First-principles data

Calculations on the reaction Mo(PF3)6* → Mo(PF3)5* + PF3* on Si-terminated tetragonal MoSi2(112) precovered with 1.8 PF3 per nm² (surface cell area 1.65 nm²) with rev-vdW-DF2 (remark: counts from the reactant's rearranged layer) yield a Mo-P distance in the transition state (breaking bond) of 3.52 Å, a magnitude of the transition state's imaginary frequency (rigid slab) of 44 cm-1, a net Bader charge on the adsorbate in the transition state of -0.33 e and a zero-point correction to the forward barrier of -0.05 eV.